We ran HSE06@PBE on HfZr2SiO8 (I-4) (at 15 GPa) and found that its computed E$_g$ is 6.25 eV.

We ran DFT-r2SCAN on hexagonal Co$_2$PBr (P$\bar{6}$m2) ((0001) biaxial strain, ε$_∥$ = -1.5%, ε$_⊥$ = 0) (remark: doubtful) and found that its density of states N(E) averaged over approximately E$_F$ ± 0.2 eV is 0.304 states/eV per atom.